Simulation summary

According to r2SCAN, GeTi3C3Sn (space group Amm2, orthorhombic) has a density of states within about 0.2 eV of the Fermi level of 0.390 states/eV per atom. At the WC level, niobium monoxide (space group Pm-3m, cubic) (uniaxially strained by +1% along [111], zero transverse strain) shows a density of states within about 0.2 eV of the Fermi level of 0.382 states/eV per atom, an energy relative to the unstrained cell of 1.471 meV/atom and a uniaxial stress, positive in tension of 4.058 GPa. According to rVV10, HfSnSe4 (space group C2/m, monoclinic) has a density of states within about 0.2 eV of the Fermi level of 0.316 states/eV per atom. At the LDA level, Y2CuAl3 (space group Cm, monoclinic) shows a density of states within about 0.2 eV of the Fermi level of 0.678 states/eV per atom. According to PBEsol, TaCu3Al2 (space group P4/mmm, tetragonal) has a density of states within about 0.2 eV of the Fermi level of 0.311 states/eV per atom, a shear modulus (Hill average) of 78.55 GPa, a Young's modulus (Hill average) of 202.2 GPa, an elastic constant C11 of 231.6 GPa, an elastic constant C12 of 122.5 GPa and an elastic constant C13 of 130.4 GPa. According to vdW-DF-cx, MgTaIr2 (space group I4/mmm, tetragonal) has a density of states within about 0.2 eV of the Fermi level of 0.249 states/eV per atom and a mean Fermi velocity of 7.346 10⁵ m/s. According to PBEsol, Zr2Nb2CB3 (space group Cmmm) has a density of states within about 0.2 eV of the Fermi level of 0.253 states/eV per atom, a shear modulus (Hill average) of 140.9 GPa, a Young's modulus (Hill average) of 349.2 GPa, a Poisson's ratio (Hill average) of 0.239, a longitudinal speed of sound in a polycrystal of 7.796 km/s and a transverse speed of sound in a polycrystal of 4.567 km/s. According to TASK, PbGe (space group Pmm2) has a density of states within about 0.2 eV of the Fermi level of 0.142 states/eV per atom. According to r²SCAN+SOC, L12 FePd3 (pressurized to 7.5 GPa) has a density of states within about 0.2 eV of the Fermi level of 0.630 states/eV per atom, a largest spin moment on one atom of 3.470 μB and a largest orbital moment on one atom, in size of 0.058 μB. Measurements on FePd3 (Cu3Au type, Pm-3m) at ambient pressure find an ordered moment of 2.7 μB (for Fe). According to GFN1-xTB (tight binding), anti-CdI2-type dititanium oxide (uniaxially strained by +2% along [1-100], zero transverse strain) has a density of states within about 0.2 eV of the Fermi level of 2.385 states/eV per atom, a mean Fermi velocity of 0.783 10⁵ m/s, an energy relative to the unstrained cell of 4.390 meV/atom and a uniaxial stress, positive in tension of 4.745 GPa. At the r2SCAN level, SrCaRh4Sn4 (space group Cmmm, orthorhombic) (uniaxial strain ∥ [001]: +3%) shows a density of states within about 0.2 eV of the Fermi level of 0.456 states/eV per atom, an energy relative to the unstrained cell of 7.242 meV/atom and a uniaxial stress, positive in tension of 2.788 GPa. According to r²SCAN+D3(BJ)-ATM, AuAlF6 (space group R-3, rhombohedral) (remark: doubtful: a missing or small moment may come from starting with too little spin, or none) has a density of states within about 0.2 eV of the Fermi level of 1.282 states/eV per atom. According to rVV10, Sc2ZrZn6 (space group P6/mmm, hexagonal) has a density of states within about 0.2 eV of the Fermi level of 0.779 states/eV per atom. According to HSE06, YScB4 (space group Immm, orthorhombic) has a density of states within about 0.2 eV of the Fermi level of 0.238 states/eV per atom. According to SCAN, Ta2WMoP4 (space group P3m1, trigonal) has a density of states within about 0.2 eV of the Fermi level of 0.412 states/eV per atom. At the PBEsol level, CoPtSi (space group F-43m, cubic) (in the IrPtSi lattice) shows a density of states within about 0.2 eV of the Fermi level of 0.634 states/eV per atom, a mean Fermi velocity of 4.753 10⁵ m/s and a largest spin moment on one atom of 0.000 μB. According to PBEsol, Ta3Ti3Ge2Si (space group P-62m, hexagonal) (in the Zr3Ti3Ge2Si lattice) has a density of states within about 0.2 eV of the Fermi level of 0.923 states/eV per atom. At the PBEsol level, Nb2MoAu (space group Fm-3m, cubic) (remark: doubtful: the average over energy may be far from the value at the Fermi level itself, and can even change the other way) shows a density of states within about 0.2 eV of the Fermi level of 0.974 states/eV per atom. At the r2SCAN level, Ti2Mo (space group Fmmm, orthorhombic) (in the V2Mo lattice) shows a density of states within about 0.2 eV of the Fermi level of 1.326 states/eV per atom, a mean Fermi velocity of 3.285 10⁵ m/s, a Drude plasma energy (mean over directions) of 6.214 eV and a resistivity times mean free path, ρλ (mean over directions) of 5.609 10⁻¹⁶ Ω m². According to LDA, MgLaNi4 (space group F-43m, cubic) has a density of states within about 0.2 eV of the Fermi level of 0.947 states/eV per atom. At the r2SCAN level, Mn4STe3 (space group R3m, rhombohedral) (in the Zn4STe3 lattice) shows a density of states within about 0.2 eV of the Fermi level of 0.240 states/eV per atom, a spin polarisation near the Fermi level of -60.46 % and a largest spin moment on one atom of 4.505 μB. According to TM, BaAu3Ag2 (space group P6/mmm, hexagonal) has a density of states within about 0.2 eV of the Fermi level of 0.466 states/eV per atom. At the HSE03+SOC level, Sn2HfTe6 (space group C2/m, monoclinic) shows a density of states within about 0.2 eV of the Fermi level of 0.510 states/eV per atom. At the PBEsol level, CaAg4Sb2 (space group R-3m) shows a density of states within about 0.2 eV of the Fermi level of 0.172 states/eV per atom, a shear modulus (Hill average) of 16.64 GPa, a Young's modulus (Hill average) of 46.01 GPa, an elastic constant C11 of 130.6 GPa, an elastic constant C12 of 61.44 GPa and an elastic constant C13 of 36.51 GPa. According to HSE06, PtAg3 (space group Pm-3m, cubic) (uniaxial strain ∥ [001]: +2%) has a density of states within about 0.2 eV of the Fermi level of 0.250 states/eV per atom, a mean Fermi velocity of 11.13 10⁵ m/s, an energy relative to the unstrained cell of 1.078 meV/atom and a uniaxial stress, positive in tension of 1.315 GPa. According to r2SCAN, C15 NbCr2 (space group Fd-3m) (+2.4% uniaxial strain along [110]) has a density of states within about 0.2 eV of the Fermi level of 0.984 states/eV per atom, an energy relative to the unstrained cell of 4.457 meV/atom and a uniaxial stress, positive in tension of 4.431 GPa. According to r²SCAN+rVV10, PdNi2Tl (space group P4/mmm, tetragonal) has a density of states within about 0.2 eV of the Fermi level of 0.772 states/eV per atom, a mean Fermi velocity of 2.825 10⁵ m/s, a spin polarisation near the Fermi level of -67.62 % and a largest spin moment on one atom of 0.464 μB. At the WC level, TaRuC (space group P-62m, hexagonal) (in the ZrRuC lattice) shows a density of states within about 0.2 eV of the Fermi level of 0.594 states/eV per atom. According to M06-SX, Nb2MoZn (space group P4/mmm) has a density of states within about 0.2 eV of the Fermi level of 0.242 states/eV per atom. According to HSE12s, PtPd2 (space group P-3m1, trigonal) has a density of states within about 0.2 eV of the Fermi level of 1.260 states/eV per atom and a mean Fermi velocity of 3.937 10⁵ m/s. According to OFR2, Ga2NP (space group P3m1, trigonal) (-1.2% biaxial strain parallel to (10-10)) (remark: doubtful: the average over energy may be far from the value at the Fermi level itself, and can even change the other way) has a density of states within about 0.2 eV of the Fermi level of 0.070 states/eV per atom. At the HSE06 level, Ge4Si3C (space group Pm, monoclinic) (-1.2% biaxial strain parallel to (100)) shows a density of states within about 0.2 eV of the Fermi level of 0.052 states/eV per atom, an energy relative to the unstrained cell of 3.706 meV/atom and a mean in-plane stress, positive in tension of -2.735 GPa.